DFT results

With revPBE, we obtain for o-HfO₂ (No. 29) a total-energy difference E − E_P21/c of 32.57 meV/atom.